crystal & symmetry & system & method & result \\
\hline
AsIn3Se3 & Cm & (310) surface & r²SCAN+rVV10 & surface energy 0.6 J/m^2 \\
Ag3Sb4Te8 & C2/m & - & r²SCAN+rVV10 & magnetic moment 0.0 μB/atom \\